Cu8 Ir1 (I4/mmm, No. 139), uniaxial strain ∥ [110]: +1.5% by GGA-PBEsol -> lowest zone-centre optic mode frequency (negative when imaginary) 125.3 cm-1
Ba2 F6 Pb1 (Immm, No. 71) by HSE06 -> calculated direct gap Eg,dir 6.765 eV
Ni1 Ti2 (I4/mmm, No. 139) by GGA-PBEsol -> D(E) averaged from about 0.2 eV below to about 0.2 eV above EF 0.757 states/eV per atom, ⟨vF⟩ 3.376 10⁵ m/s
B2 C1 Hf3 (I4/mmm, No. 139) by r²SCAN -> ρph(300 K) in the ab plane 9.036 μΩ·cm, phonon-limited electrical resistivity ρc at 300 K 9.634 μΩ·cm, λe-ph 0.368, 300 K electron mean free path 10.49 nm
V5Ge (Cmmm) by GGA-PBEsol -> ΘD (elastic) 447.9 K
O1 Sc2 Se1 (R-3m, No. 166) by SOGGA -> lowest zone-centre optic mode frequency (negative when imaginary) 190.9 cm-1
TaNb5N6 (R32) by OFR2 -> formation enthalpy -1.4 eV per atom
Cd1 Cl6 K1 Rb1 Sn1 (R3, No. 146) by TASK -> electron band mass 0.43 m_e
Hf1 O8 Ti1 Zr2 (P-42m, No. 111), +1% biaxial strain parallel to (100) by r²SCAN -> lowest zone-centre optic mode frequency (negative when imaginary) 107.1 cm-1, direction-averaged optical dielectric constant 5.239, zero-frequency electronic refractive index (directional average) 2.289
K2 Sc1 Te4 Y1 (P2/m, No. 10) by rSCAN (remark: doubtful: it includes the strain energy of another functional's geometry) -> formation enthalpy -1.6 eV per atom
Al1 B1 Ga2 P4 (P3m1, No. 156), +3% biaxial strain parallel to (10-10) by DSH -> calculated energy band gap 1.3 eV
Al4 Ba2 Ge1 Si3 (P-4m2, No. 115) by r²SCAN -> formation enthalpy -0.3 eV per atom